Calculated properties

BeCdSSe [Pmn2₁], biaxially strained by +0.8% in the (001) plane | GGA-PBEsol (remark: without LO-TO splitting) | highest zone-center phonon frequency 561 cm-1
GaAg₃La [Cm] | PET-OMat-S (machine-learned potential) (remark: without LO-TO splitting) | highest zone-center phonon frequency 203 cm-1
PdAl2Se4 [P-42m] | GGA-PBEsol (remark: without LO-TO splitting) | highest zone-center phonon frequency 393 cm-1
PtW [Pmma] | vdW-DF2 (remark: without LO-TO splitting) | highest zone-center phonon frequency 157 cm-1
TaV2Si6 [C222] | GGA-PBEsol (remark: without LO-TO splitting) | highest zone-center phonon frequency 440 cm-1
MgBaCs₂I₂Br₄ [I4/mmm] | r²SCAN (remark: without LO-TO splitting) | highest zone-center phonon frequency 233 cm-1
Rh₅Mg [R32], external pressure of 12 GPa | HISS (remark: without LO-TO splitting) | highest zone-center phonon frequency 369 cm-1
GaAuSe₂ [P4₂/m] | GGA-PBEsol (remark: without LO-TO splitting) | highest zone-center phonon frequency 279 cm-1
BiCdCsCl₆ [P312], lattice fixed to that of TlCdBiCl₆ | r²SCAN (remark: without LO-TO splitting) | highest zone-center phonon frequency 263 cm-1
CaNiRuSi2 [I-4m2] | HSE (remark: without LO-TO splitting) | highest zone-center phonon frequency 407 cm-1
PbLi₂GeSe₂S₂ [Fmm2] | HSE (remark: without LO-TO splitting) | highest zone-center phonon frequency 394 cm-1
PtCo₃N [Pm3̄m], biaxially strained by +2% in the (001) plane | SevenNet-0 (machine-learned potential) (remark: without LO-TO splitting) | highest zone-center phonon frequency 408 cm-1
La₂Mg [Cmcm], biaxially strained by +1% in the (001) plane | SevenNet-l3i5 (machine-learned potential) (remark: without LO-TO splitting) | highest zone-center phonon frequency 165 cm-1
L12 Al₃Ti, uniaxially strained by +0.5% along [110] | GGA-PBEsol (remark: without LO-TO splitting) | highest zone-center phonon frequency 352 cm-1
WTa₂HfO₁₀ [P4], lattice fixed to that of HfV₂WO₁₀ | GGA-PBEsol (remark: without LO-TO splitting) | highest zone-center phonon frequency 1000 cm-1
CaSrNBr [P3̄m1] | SG4 (remark: without LO-TO splitting) | highest zone-center phonon frequency 458 cm-1